First-principles data

Formula, Space group, System, Theory, Cohesive stress at a rigid separation of 2.2 Å [GPa]
copper, "Fm-3m, no. 225", "cleavage along a (100) plane doped with P at Cu sites, P coverage 3.92 atoms nm⁻² or 1 per 4 primitive 1×1 cells, no net cell charge, cleavage through a 1.79 Å interlayer gap", r²SCAN, 4.01